Computed values

crystal  symmetry  case  theory  work function [eV]
PtPdSi(100)  I4̄m2  10.1 Å film  DFT (r2SCAN)  5.1
K  -  (0001) thin film, about 8 Å thick  PBE+D3(BJ)  2.4